- ScAlGe in I4/mmm: r²SCAN+rVV10 DOS within ~0.2 eV of E_F 0.374 states/eV per atom
- rhombohedral MgTi3O6 in R-3, No. 148, (11-20) surface plane, 5.2 Å slab: DFT-LDA electron affinity 4.10 eV
- monoclinic VSCl in C2/m, No. 12, atomically thin sheet, 1-layer: rVV10 work function 5.51 eV
- rhombohedral HfZrSnS6 in R3, No. 146, atomically thin sheet, 3 layers thick: r²SCAN+D3(BJ)+SOC ionization potential 6.86 eV
- triclinic Ca2Mn2O2SSe in P1, No. 1, neutral vacant Se site, supercell size: 32 atoms: DFT (PBEsol) (remark: doubtful: it relaxed to a cell whose proportions differ from the given one's by over 8%) total magnetic moment per cell 0.000 μ_B, maximum site-projected spin moment 3.636 μ_B
- orthorhombic In2GaBAs4 in Pmm2, No. 25, neutral Ga-on-B antisite defect, supercell size: 32 atoms: r2SCAN meta-GGA calculated largest E_g near the Fermi energy 0.340 eV, calculated energy gap between occupied and unoccupied states 0.340 eV
- tetragonal MgPd2Zn in P4/mmm, No. 123: r2SCAN meta-GGA DOS within ~0.2 eV of E_F 0.246 states/eV per atom, avg. Fermi velocity v_F 9.879 10⁵ m/s
- tetragonal MgNiP in P4/nmm, No. 129, (100) surface plane, 9.4 Å slab: DFT (PBEsol) surface energy σ 1.22 J/m2
- Mg2Cd2S3Te in P3m1, (11-20) surface, 4.2 Å film: r2SCAN meta-GGA ionization potential 6.26 eV
- orthorhombic GaB4As5 in Imm2, No. 44: PET-OMat-S (machine-learned potential) Voigt–Reuss–Hill shear modulus 87.98 GPa, aggregate Young's modulus Y (VRH) 207.8 GPa, isotropic Poisson ratio (VRH) 0.181, Vickers hardness predicted by an empirical model 13.29 GPa, polycrystalline longitudinal sound velocity 6.601 km s⁻¹, v_t (polycrystal) 4.120 km s⁻¹
- tetragonal LaSc2Al2 in P4/mbm, No. 127: SevenNet-l3i5 (machine-learned potential) V/N 23.4 Å³ per atom
- Ga2SiSe in I-42d, (110) surface, 10.0 Å film: HISS ionization potential 5.62 eV
- tetragonal BaMn2PAs in I4mm, No. 107: r2SCAN meta-GGA (remark: doubtful: the cells may be in different spin or electronic states, so their differences needn't come from the stated change) DOS within ~0.4 eV of E_F 0.793 states/eV per atom
- monoclinic Sr2N2Cl in C2/c, No. 15, (010) surface plane, 6.1 Å slab: r2SCAN meta-GGA surface energy σ 0.71 J/m2
- hexagonal PtSn, Sn-site As, 1 out of 24: r²SCAN+SOC DOS within ~0.4 eV of E_F 0.324 states/eV per atom
- tetragonal Co2Cu5 in I4/mmm, No. 139, (110) surface plane, 8.8 Å slab: r²SCAN+rVV10 DOS within ~0.2 eV of E_F 0.505 states/eV per atom, spin polarization P close to the Fermi level -39.40 %, maximum site-projected spin moment 2.017 μ_B